[DD-PBE0 on HSE06 geometries] baddeleyite (zirconium oxide), ruthenium on the zirconium site (RuZr), charge 0, spin 1, about C1 symmetry, nucleus: O with 1 Ru at 2.06 Å and 3 Zr at 2.18 to 2.31 Å, 2.06 Å from the atom with the most spin: isotropic ¹⁷O hyperfine coupling a = -5.44 MHz, axial ¹⁷O hyperfine coupling b (A∥ = a + 2b) = 3.53 MHz, quadrupole coupling eQVzz/h of ¹⁷O = -2.71 MHz, net spin on the atom (in its Voronoi cell) = 0.076 electrons
[harmonic transition-state theory on r2SCAN+rVV10//rev-vdW-DF2] SiH₂Cl₂* → SiH₂Cl* + Cl* on Rh(100) (remark: the same calculation in rev-vdW-DF2 missed its lab check on barriers; it probably has a faster way to split; no saddle was found on the path; a reactant or product has no intact minimum; further bonds break past the saddle): log10 of the reaction probability per collision from the gas (300 °C) = 0.0
[HSE06 hybrid DFT] zircon-type hafnium(IV) silicate, scandium on the hafnium site (ScHf), charge 0, spin 1/2, about C1 symmetry, nucleus: Si with 4 O at 1.59 to 1.67 Å, 1.67 Å from the atom with the most spin (remark: a lower, rearranged state exists): net spin on the atom (in its Voronoi cell) = -0.011 electrons, net s spin on the atom (in its PAW sphere) = -0.003 electrons, net p spin on the atom (in its PAW sphere) = -0.008 electrons, net d spin on the atom (in its PAW sphere) = -0.002 electrons
[HSE06 on r2SCAN geometries] non-crystalline InGaZnO₄ formed by cooling at 3 kelvin per picosecond, O atom (bonded to 2 In, 1 Ga and 1 Zn at 1.92 to 2.18 Å), defect-free, melt-quenched sample 6 (remark: such values missed their lab check; a learned potential made the glass): quadrupole coupling C_Q of ¹⁷O = 1.92 MHz
[rev-vdW-DF2] CH₃CHCHNCH₃ on Al/Cu-terminated θ-CuAl₂(101): shortest bond from adsorbate N to surface Al = 1.91 Å, shortest bond from adsorbate N to surface Cu = 2.13 Å, longest C-C bond length within the adsorbate = 1.49 Å, longest C-N bond length within the adsorbate = 1.48 Å
[rev-vdW-DF2//r2SCAN+rVV10] HNMe2 adsorbed on β-Si3N4(0001) with 6.0 Si-H and 6.0 NH per nm², coverage 0.67 per nm², intact (remark: not checked against measurements): adsorption energy (negative if bound) = -0.47 eV
[r2SCAN ΔSCF on r2SCAN+rVV10 geometries] clean (100) surface of germanium with p(2×2) ordering of buckled dimers, Hf atom (bonded to 4 N, and to 2 Ge of the surface) of intact adsorbed Hf(NMe2)4, adsorption density 0.78 nm⁻² (remark: its lab check passed, but had no case like this; its calibration, in a metal, may not carry over; less sure, as electrons probably drifted into a level that the hole pulls down; less sure for a transition metal in a compound): core-level Hf 4f7/2 binding energy (from the vacuum level of the adsorbate-free surface, calibrated to one measured line) = 21.04 eV
[r2SCAN on r2SCAN+rVV10 geometries] clean wurtzite ZnO(10-10), C atom (in C3H9Si; bonded to 3 H and Si; C-Si 1.88 Å) of reacted SiMe3Cl (split into C3H9Si (on O) and Cl (on Zn)), adsorption density 0.75 nm⁻² (remark: other products may be lower): Bader charge of C (ground state) = -0.75 e, Bader charge of C (with the core hole, counting its charge) = -1.40 e, adsorbate's gain of Bader electrons with the core hole (which overstates the charge transfer) = 0.14